First-principles data

PBEsol gives Ba<sub>3</sub>BiAs<sub>4</sub> (space group Immm, No. 71) (+2.25% axial strain along [001] at fixed cross-section) an elastic strain energy of 3.191 meV per atom and a uniaxial stress σ (positive in tension) of 1.427 GPa.